trigonal W₃S₂Se₂Te₂ (space group #156), P3m1 ordering, 4% unlike pairs | B1WC (remark: doubtful: it includes the strain energy of another functional's geometry) | energy per atom referenced to the P3m1-ordered phase with 0% unlike pairs -5.016 meV atom⁻¹
orthorhombic TiSe₃ (space group #63), biaxially strained by -1.2% in the (010) plane | HSE06+D3(BJ) (remark: doubtful) | theoretical Eg^dir 0.602 eV